Simulation summary

Compound  Space group  System  Theory  Remark  Result
Ba2CuH6  I4/mmm  -  HSE06  doubtful: it includes the strain energy of another functional's geometry  heat of formation -0.33 eV per atom
B20 CoSi  P213  +2% uniaxial strain along [111]  PBEsol  -  cell volume per atom 10.6 Å3/atom
HfZr2Pt4Bi4  No. 39  -  MACE-MPA-0+D3(BJ) (machine-learned potential)  -  cell volume per atom 24.4 Å3/atom
Hf2CrSi2  No. 12  spin polarization neglected  r2SCAN  -  cell volume per atom 15.9 Å3/atom